Calculated properties

Task: estimate the r2SCAN result for ThAl₄C₄ (I4/m, tetragonal).
Answer: bulk modulus 172 GPa

Task: estimate the r²SCAN+rVV10 result for GaGeAs (Imm2, orthorhombic).
Answer: bulk modulus 73 GPa

Task: estimate the r²SCAN+rVV10 result for TlSe-type InGaTe₂ (I4/mcm, tetragonal).
Answer: bulk modulus 25 GPa

Q: What does r2SCAN give for LiPrS₂ (R3̄m, rhombohedral)?
A: The bulk modulus is 45 GPa.